Crystal & Space group & Case & Method & Remark & Result \\
\hline
KCuCl2 & R-3m, #166 & +1% isotropic strain within the (0001) plane & B1WC & - & computed lowest direct band-gap energy E_dir 4.964 eV \\
W6AlSi & Pm-3 & - & rMS-RPBEl & - & computed energy band gap 0.00 eV \\
MgPd2Ga & Cmcm, #63 & - & SG4 & - & V/N 14.8 Å3/atom \\
Li2BaO2 & P-3m1, #164 & - & vdW-DF-cx & without LO-TO splitting & maximum zone-center phonon frequency (no LO-TO splitting) 535 cm^-1 \\